Q: What does r2SCAN+rVV10 give for CsRb3Tl2Br6 [C2/m, no. 12]?
A: The mean Bader charge (Cs) is 0.82 e, the mean Bader charge (Rb) is 0.84 e, the mean Bader charge (Tl) is 0.68 e and the mean Bader charge (Br) is -0.78 e.

Task: estimate the r2SCAN result for Nb4Rh5Bi5 [I-4, no. 82].
Answer: mean Bader charge (Nb) 1.28 e, mean Bader charge (Rh) -1.04 e and mean Bader charge (Bi) 0.01 e

Q: What does r2SCAN+U give for SrCoO3 [Pna21, no. 33]?
A: The mean Bader charge (Sr) is 1.67 e, the mean Bader charge (Co) is 1.60 e and the mean Bader charge (O) is -1.09 e.

Task: estimate the r2SCAN result for PdAg5Zn6 [Immm, no. 71].
Answer: mean Bader charge (Pd) -0.62 e, mean Bader charge (Ag) -0.28 e and mean Bader charge (Zn) 0.34 e

Task: estimate the r2SCAN result for CsCl-type CaTl [Pm-3m].
Answer: mean Bader charge (Ca) 1.33 e and mean Bader charge (Tl) -1.33 e

Q: What does r2SCAN give for Pt3Cu2Au [P-3m1, no. 164]?
A: The mean Bader charge (Pt) is -0.26 e, the mean Bader charge (Cu) is 0.37 e and the mean Bader charge (Au) is 0.04 e.

Q: What does r2SCAN give for NiPd3P2 [Ibam]?
A: The mean Bader charge (Ni) is 0.19 e, the mean Bader charge (Pd) is 0.03 e and the mean Bader charge (P) is -0.14 e.

Q: What does r2SCAN give for CuInTiS4 [Imma, no. 74]?
A: The mean Bader charge (Cu) is 0.63 e, the mean Bader charge (In) is 1.44 e, the mean Bader charge (Ti) is 1.87 e and the mean Bader charge (S) is -0.99 e.

Task: estimate the r2SCAN result for Ca2Co2Rh3B4 [Fmmm, no. 69].
Answer: mean Bader charge (Ca) 1.40 e, mean Bader charge (Co) -0.16 e, mean Bader charge (Rh) -0.44 e and mean Bader charge (B) -0.30 e

Task: estimate the r2SCAN+rVV10 result for C18H13N3O3 [P-1, no. 2].
Answer: mean Bader charge (C) 0.11 e, mean Bader charge (H) 0.12 e, mean Bader charge (O) -0.74 e and mean Bader charge (N) -0.44 e

Task: estimate the r2SCAN result for Ca2LaY [P4mm, no. 99].
Answer: mean Bader charge (Ca) 0.71 e, mean Bader charge (La) -0.47 e and mean Bader charge (Y) -0.81 e

Q: What does r2SCAN give for LaAu3Sc4O12 [Im-3]?
A: The mean Bader charge (La) is 2.15 e, the mean Bader charge (Au) is 1.16 e, the mean Bader charge (Sc) is 2.12 e and the mean Bader charge (O) is -1.18 e.